CuAu-ordered Ga2SbAs in P-4m2, -1.6% biaxial strain in the (110) plane | MACE-MPA-0 (machine-learned potential) | strain energy Es: 3.040 meV atom⁻¹ | average in-plane normal stress (+ tensile, − compressive): -1.150 GPa
TiVSi4 in Amm2, +1.2% biaxial strain in the (010) plane | SevenNet-l3i5 (machine-learned potential) | strain energy Es: 1.973 meV atom⁻¹ | average in-plane normal stress (+ tensile, − compressive): 1.889 GPa
CsH₂SbO₄ in P2₁, -2.25% biaxial strain in the (001) plane, other dimensions held | DFT-PBE | strain energy Es: 3.487 meV atom⁻¹ | average in-plane normal stress (+ tensile, − compressive): -1.143 GPa
MgZnO₂ in P3m1, +2.4% uniaxial strain along [0001] | DFT-PBE | strain energy Es: 2.639 meV atom⁻¹ | uniaxial stress (+ tensile, − compressive): 3.158 GPa